B19 WIr(1 1 1) surface by r2SCAN -> E_vac − EF 4.94 eV
Co2Rh [I4/mmm], (116) surface by r2SCAN -> E_vac − EF 4.61 eV
W2Mo2C3(1 1 0) surface [Pmn2_1, No. 31] by r2SCAN -> E_vac − EF 4.12 eV
Ti2Tl2N(0001) surface [P6_3/mmc, No. 194] by r2SCAN -> E_vac − EF 4.41 eV
B27 titanium monosilicide(0 0 1) surface by r2SCAN -> E_vac − EF 3.95 eV
LaIr2Ge2(1 0 3) surface [I4/mmm, No. 139] by r2SCAN -> E_vac − EF 4.05 eV
LaCuSi(10-12) surface [P6_3/mmc, No. 194] by r2SCAN -> E_vac − EF 3.34 eV
GeTe2 (germanium ditelluride) [P-3m1, No. 164], (01-11) slab by r²SCAN+rVV10 -> E_vac − EF 5.28 eV
La2Pd3Ge5(1 2 1) surface [Ibam, No. 72] by r2SCAN -> E_vac − EF 3.11 eV
ordered SbTe0.5Se2.5(0 1 0) surface [Cmcm, No. 63] by r²SCAN+rVV10 -> E_vac − EF 5.23 eV
Ca3AsTe(0 0 1) surface [I4/mmm, No. 139] by r2SCAN -> E_vac − EF 3.56 eV
W4Mo [I4/mmm], (118) surface by r2SCAN -> E_vac − EF 4.14 eV